[DFT-r2SCAN] Pt2Mo-type MoNi2 (001) surface, outermost layer Ni, subsurface Mo: Δz of surface Ni (positive away from the slab center) = -0.10 Å
[DFT-r2SCAN] BaGa(BO3)F2 (10-12) surface [P6_3/m], outermost layer F (out of OF), subsurface O (out of OF) and F: Δz of surface F (positive away from the slab center) = -0.19 Å
[DFT-r2SCAN] GaV2O5 [P-1], (001) surface, ending in half a plane of O over 2 O and GaVO2: Δz of surface O (positive away from the slab center) = -0.26 Å
[DFT-r2SCAN] Sr3Sn2O7 (100) surface [I4/mmm], outermost layer Sr3Sn2O7, subsurface Sr3Sn2O7: Δz of surface Sr (positive away from the slab center) = -0.25 Å, Δz of surface Sn (positive away from the slab center) = -0.04 Å
[DFT-r2SCAN] UFe4P12 (110) surface [Im-3], outermost layer a half layer of Fe2P2, subsurface 2 P: Δz of surface Fe (positive away from the slab center) = -0.90 Å, Δz of surface P (positive away from the slab center) = -0.21 Å
[DFT-r2SCAN] Y4Mg3Ru2 (100) surface [P2/m], outermost layer a half layer of Mg, subsurface Y: Δz of surface Mg (positive away from the slab center) = -0.36 Å
[DFT-r2SCAN] SrHf(AsO4)2 (001) surface [C2/m], outermost layer a half layer of Sr, subsurface O: Δz of surface Sr (positive away from the slab center) = -0.38 Å
[r²SCAN+rVV10] ordered GeTe0.8S0.2 (010) surface [Imm2], outermost layer GeTe, subsurface Te: Δz of surface Te (positive away from the slab center) = 0.08 Å, Δz of surface Ge (positive away from the slab center) = -0.12 Å
[DFT-r2SCAN] diplatinum silicide (Pt2Si) [I4/mmm], (112)-oriented surface, outermost layer Pt2Si, subsurface Pt2Si: Δz of surface Si (positive away from the slab center) = -0.02 Å, Δz of surface Pt (positive away from the slab center) = -0.14 Å
[DFT-r2SCAN] TaVO5 (100) surface [P4/n], outermost layer O, subsurface O and TaVO: Δz of surface O (positive away from the slab center) = -0.04 Å
[DFT-r2SCAN] YCo2B2 [I4/mmm], (103) surface, ending in Co over B: Δz of surface Co (positive away from the slab center) = -0.17 Å
[r²SCAN+U] CaMnTeO6 (0001) surface [P312], outermost layer a half layer of Ca, subsurface 3 O: Δz of surface Ca (positive away from the slab center) = -0.50 Å
[DFT-r2SCAN] SrMgSbF (100) surface [P4/nmm], outermost layer SrMgSbF, subsurface SrMgSbF: Δz of surface Sr (positive away from the slab center) = -0.37 Å, Δz of surface Mg (positive away from the slab center) = 0.06 Å, Δz of surface Sb (positive away from the slab center) = 0.12 Å, Δz of surface F (positive away from the slab center) = -0.42 Å
[DFT-r2SCAN] Sr2CuInO3S (102) surface [P4/nmm], outermost layer O, subsurface In, SrO and Cu: Δz of surface O (positive away from the slab center) = 0.05 Å
[DFT-r2SCAN] Ca2ZnSi2O7 (101) surface [P-42_1m], outermost layer O (out of 3 O), subsurface Ca, 2 O (out of 3 O) and Si: Δz of surface O (positive away from the slab center) = 0.02 Å
[DFT-r2SCAN] hcp gold (10-11) surface [P6_3/mmc], outermost layer Au, subsurface Au: Δz of surface Au (positive away from the slab center) = -0.09 Å